{"compound": "GaAs (gallium arsenide)", "space_group": "F-43m, no. 216", "system": "Mg substituting for Ga at the (111) coherent twin boundary, rotational twin, charge state -1", "method": "r2SCAN (VASP)", "remark": "not checked against measurements; uncertain by about 0.005 eV from the potential step across the fault", "dopant segregation energy at the site closest to the fault plane, taken from the side of the polar fault with the lower dopant energy, negative values meaning segregation is favored [eV]": -0.024}
{"compound": "isolated neutral Kr–Tl atom pair", "system": "ΔE = E_pair − ΣE_atom, lowest electronic state identified", "method": "scalar-relativistic r2SCAN", "remark": "not checked against measurements", "pair interaction energy at an interatomic distance of 0.35 Å [eV]": 9957.5, "pair interaction energy at an interatomic distance of 0.4 Å [eV]": 6880.7, "pair interaction energy at an interatomic distance of 0.45 Å [eV]": 4850.1, "pair interaction energy at an interatomic distance of 0.5 Å [eV]": 3454.3, "pair interaction energy at an interatomic distance of 0.6 Å [eV]": 1869.1, "pair interaction energy at an interatomic distance of 0.7 Å [eV]": 1095.4}
{"compound": "bare AlN(10-10)", "system": "surface Al atom (bonded to 3 N, and to F of the adsorbate; 0.2 Å above the adsorbate-free surface's top heavy atom) beside reacted NF3 (split into N (on N) and 3 × F (on Al)), coverage 1.08 per nm²", "method": "HSE06 ΔSCF on r2SCAN+rVV10 geometries", "remark": "its lab check passed, but had no case like this; other products may be lower", "Al 2p3/2 core-level shift with respect to the substrate line [eV]": -0.20}
{"compound": "Σ9 (221)[1-10] symmetric tilt grain boundary in diamond-cubic C", "method": "HSE06", "remark": "from thin grains and few k-points, so it can be tenths of an eV off", "calculated Eg [eV]": 5.51, "energy of the highest occupied state relative to the bulk valence-band top [eV]": -0.19, "energy of the lowest empty state relative to the bulk conduction-band edge [eV]": -0.04}
{"compound": "reaction MgCl(OH)(g) → MgCl(g) + OH(g)", "method": "CCSD(T)//ωB97X-D3(BJ)", "remark": "not checked against measurements", "bond strength (BDE, 0 K) [eV]": 4.72}
{"compound": "Si–O bond cleavage in Si(OSiH3)3-OH (a cluster model of SiO2) by H3PO4 together with H3O⁺ in aqueous solution", "system": "3 extra explicit H2O, [preassociated etchant] = 1 M, associative mechanism", "method": "PBE0-D3(BJ)/SMD//B3LYP-D4", "remark": "this method missed its lab check; the change with temperature is unreliable", "decadic logarithm of the Eyring–Polanyi rate per bond in s⁻¹ at 80 °C with the pre-formed etchant complex at 1 mol dm⁻³": 2.3, "decadic logarithm of the Eyring–Polanyi rate per bond in s⁻¹ at 160 °C with the pre-formed etchant complex at 1 mol dm⁻³": 2.3}
{"compound": "CaPdCd2", "space_group": "Pnma, no. 62", "system": "relaxed using the r2SCAN functional, c the shortest axis and b the longest", "method": "PBEsol", "Fermi velocity averaged over the Fermi surface [×10⁵ m/s]": 5.66}
{"compound": "reaction Rh(acac)(cod)* → Rh(acac)* + cod* on Rh(211)", "system": "acac: acetylacetonate, cod: 1,5-cyclooctadiene", "method": "rev-vdW-DF2", "remark": "this method puts whole depositions too far uphill", "ΔEr (each adsorbed species calculated separately) [eV]": -1.15}
{"compound": "RuCp2 adsorbed on bare monoclinic HfO2(001)", "system": "coverage 0.95 per nm², intact", "method": "rev-vdW-DF2//r2SCAN+rVV10", "remark": "not checked against measurements; the surface is metastable, as it has a lower form; a bond of the surface opens", "adsorbate binding energy Eb (more negative = stronger binding) [eV]": -0.96}
{"compound": "pristine W(110)", "system": "bis(acetylacetonato)dicarbonylruthenium adsorbed, 1.48 nm² supercell", "method": "r2SCAN+rVV10", "remark": "crowded by its periodic images; the adsorbed molecule has a nearly broken bond", "adsorption energy for molecular (undissociated) adsorption, negative if favorable [eV]": -5.97}
{"compound": "Si(100)-(2×1), with one H on each dimer atom", "system": "etch step (*Si)SiCl3 + HCl(g) → *SiH + SiCl4(g) (HCl breaking the last Si-Si back bond; once the site has reacted with 2 HCl), 1.18 nm² cell", "method": "r2SCAN+rVV10", "remark": "this method missed its lab check on barriers; a lower path may exist; includes a rearrangement after desorption; other bonds change too", "highest overall barrier between any state and a later state, with the desorption step counted [eV]": 2.22}
{"compound": "SiH4 adsorbed on bare Cu(100)", "system": "coverage 0.99 per nm², intact", "method": "vdW-DF2", "remark": "the same calculation in r2SCAN+rVV10 missed its lab check; at best metastable, as a reacted form is lower in r2SCAN+rVV10", "adsorbate binding energy Eb (more negative = stronger binding) [eV]": -0.19}
{"compound": "gas-phase reaction Si(CH3)3(NHSi(CH3)3) + cyclo[OSiH2OSiH2OSiH2OSiH2] → Si(CH3)3(NHSiH2OSiH2OSiH2OSiH2OSi(CH3)3)", "system": "second reactant: a molecular model of a siloxane ring of four Si; surface modeled: silica", "method": "r2SCAN-D4//ωB97X-D3(BJ)", "remark": "not checked against measurements", "activation enthalpy at 298 K relative to the separated reactants on the singlet surface [kJ mol⁻¹]": 115.5}
{"compound": "non-crystalline Al2SiO5", "system": "one triplet O2 molecule, at the diffusion bottleneck of one model cell, within a ring of 3 aluminum, 4 silicon and 7 oxygen atoms, centred 1.56 Å from the nearest atom of the undistorted glass, with a closest contact of 2.28 Å between O and O", "method": "PBE0-D3(BJ) on r2SCAN+rVV10 geometries", "remark": "not checked against measurements; a learned potential made the glass; bonds of the glass change; the search can miss sites where the gas takes an electron or reacts; counted from a lower form of the glass", "diffusion barrier (highest point on the lowest-barrier path through the glass, relative to the lowest-energy site) [eV]": 2.07}
{"compound": "SiOCH model surface of methylated a-SiO2 (2.8 Si-CH3/nm², 1.4 OH/nm²)", "system": "reaction benzaldehyde → C7H6O(CH3)* (in which the surface's Si-C bond parts, with what it took from the surface in brackets), 1.45 nm² supercell", "method": "r2SCAN+rVV10", "remark": "one patch of a glass that a learned potential made; the slab may have a lower form", "Bader partial charge on the reacting Si atom in the transition-state structure [e]": 3.21, "Bader partial charge on the reacting O atom in the transition-state structure [e]": -1.37}
{"compound": "gas-phase dissociative ionization e⁻ + SiMe(OMe)3 → SiMe(OMe)2 + OCH3⁺ (rearranged) + 2 e⁻", "method": "CCSD(T)//ωB97X-D3(BJ)", "remark": "not checked against measurements", "reaction threshold energy from thermochemistry at 0 K [eV]": 12.49}
{"compound": "bare Ir(111) surface", "system": "reaction InMe3 → InMe2* + Me* (dissociative adsorption), 1.02 nm² surface cell", "method": "rev-vdW-DF2//r2SCAN+rVV10", "remark": "not checked against measurements", "energy change on going from the separated reactants to the product [eV]": -2.42}
{"compound": "NH2NH(a) → NH2(a) + NH(a) on the ruthenium (10-15) surface", "method": "harmonic transition-state theory on rev-vdW-DF2", "remark": "this method missed its lab check on barriers", "log10 of the forward rate coefficient in s⁻¹ at 200 °C": 8.0, "log10 of the forward rate coefficient in s⁻¹ at 300 °C": 9.0, "log10 of the forward rate coefficient in s⁻¹ at 400 °C": 9.7, "log10 of the site-normalized backward rate constant in s⁻¹ at unit coverages, 300 °C": -9.2}
{"compound": "Co (cobalt)", "space_group": "P6_3/mmc, no. 194", "system": "random distribution of interstitial carbon, concentration of 3.1 per 100 lattice sites, magnetic moments initialized parallel, no lattice vibrations, isotropic average, spin-up and spin-down channels conducting in parallel", "method": "PBEsol + Kubo-Greenwood", "remark": "not checked against measurements; spin mixing could raise it; functionals differ widely on it", "residual (zero-temperature) resistivity [micro-ohm cm]": 15.7, "residual resistivity per unit defect concentration [μΩ cm per % of sites]": 5.0}
{"compound": "alpha-Al2O3", "space_group": "R-3c", "system": "N on O's site next to N on O's site, charge +1, spin 1/2, about C1 symmetry, nucleus: Al with 5 O at 1.84 to 1.98 Å and 1 N at 2.00 Å, 2.83 Å from the atom with the most spin", "method": "PBEsol on HSE06 geometries", "²⁷Al CQ [MHz]": 2.74, "Voronoi spin population of the atom [electrons]": 0.033}
{"compound": "Ni2Si (dinickel silicide)", "space_group": "Pnma, no. 62", "system": "Ni interstitial", "method": "LAK + defect scattering theory", "remark": "not checked against measurements; a host atom left its site as it relaxed; may depend on the cell's size; another form has nearly the same energy", "direction-averaged residual resistivity per atomic percent in the dilute limit [μΩ cm per at.%]": 35.3}
{"compound": "an isolated pair of neutral Se and Pb atoms", "system": "lowest electronic state found, head-on collision, by centre-of-mass energy", "method": "scalar-relativistic Hartree-Fock", "remark": "not checked against measurements", "classical turning point at 300 eV [Å]": 0.956, "classical turning point at 1000 eV [Å]": 0.708, "classical turning point at 3000 eV [Å]": 0.516}
{"compound": "amorphous In-Ga-Zn-O (In:Ga:Zn = 1:3:6)", "system": "O atom (bonded to 1 Ga and 2 Zn; to 2 Ga and 2 Zn without the defect; 3.11 Å from the defect) at interstitial H (charge -1; as a hydroxyl; nearest metals Ga at 2.4 Å, Zn at 2.5 Å, Zn at 2.6 Å, Zn at 2.7 Å and Ga at 2.9 Å)", "method": "LAK on r2SCAN geometries", "remark": "such values missed their lab check; a learned potential made the glass; metals trap two of the electrons, and in HSE06 such forms are almost never as stable as charge +1; includes a lasting rearrangement of the glass", "¹⁷O NMR quadrupolar coupling parameter C_Q [MHz]": 5.21}
{"compound": "pristine Mo(110)", "system": "reaction [C6H17N2Si]* + Mo(CO)6 → [C6H17N2Si]Mo(CO)5* + CO at a full inhibitor layer of bis(dimethylamino)dimethylsilane (bound by SiMe2(NMe2)2 → SiC6H17N2* + ½ H2; 2.0 per nm²), 10 Pa gas pressure, 1.54 nm² cell", "method": "transition-state theory on optB88-vdW//r2SCAN+rVV10", "remark": "not checked against measurements; an unconfirmed saddle; other bonds change too; with estimated vibrations", "log10 of the forward rate constant from the adsorbed state (s⁻¹) at 250 °C": -8.7}